First-principles data

compound, symmetry, system, functional, remark, interaction energy of the pair (negative for attraction) [eV]
triclinic Na10Pd5S9O, P1, two solute atoms far from each other, hybrid DFT (HSE06), doubtful: the reference from which the result counts may be unsound, -0.082
monoclinic Zr2Co12GaSi6, Pm, near pair, MACE-MPA-0 (machine-learned potential), -, 0.396
monoclinic MgCd5Zn6S9Se3, Cm, near pair, PET-OMAD-S (machine-learned potential), -, 0.017
monoclinic Mg3Nb2O7F, Cm, dopant pair: middle, DFT (PBEsol), "doubtful: the cells may differ in a second way, such as a distortion that only some of them made, so their differences needn't come from the stated change", -2.378
Ti2TaNbAl10Hg2, Pmm2, far pair, mBEEF, doubtful: it includes the strain energy of another functional's geometry, -0.836
monoclinic Ga6AlCN6, C2, near pair, DFT (r2SCAN), doubtful, -0.979
triclinic Pb6SnPTe6, P1, two solute atoms far from each other, CHGNet 0.3.0 (machine-learned potential), -, 0.004
triclinic Cs3Li3Fe3AsS5, P1, dopant pair: middle, SevenNet-l3i5 (machine-learned potential), -, 0.141